formula	space group	system	method	result
Tm2Mn3Si5	P4/mnc	(101) surface, ending in Tm2Si2 over 2 Si	r²SCAN	vertical relaxation of surface silicon (negative towards the centre of the slab) -0.10 Å; vertical relaxation of surface thulium (negative towards the centre of the slab) -0.16 Å
TiAl2	Cmmm	(010) surface, ending in Al over Ti	r²SCAN	directionally averaged tensile surface stress 2.3 N/m